formula; case; method; density of states within about 0.2 eV of the Fermi energy [states/eV per atom]; ⟨vF⟩ [10⁵ m/s]; strain energy [meV atom⁻¹]; mean in-plane stress (negative in compression) [GPa]
B2 PdCu; -1.5% (111) biaxial strain, out-of-plane dimension fixed; DFT-HSE06; 0.220; 8.874; 7.394; -6.061